| compound | system | method | remark | Et − Ev (-1/-2), In₀.₅Ga₀.₅As [eV] |
|---|---|---|---|---|
| As dangling bond backed by one each of As, Ga and In, with an OH group added, near the interface of Al₂O₃ on As-terminated In₀.₅Ga₀.₅As(001) | 1.3 Å into the In0.5Ga0.5As from interface 2, the lower As-terminated (001) face of In0.5Ga0.5As against Al2O3 | TASK | one site in one model; one charge is only metastable; a lower structure may be missing; the passivant doesn't stay bonded at the defect; the defect moves or rebonds away from this site; its depth differs with its charge; the same calculation in HSE06 missed its lab check | -0.44 |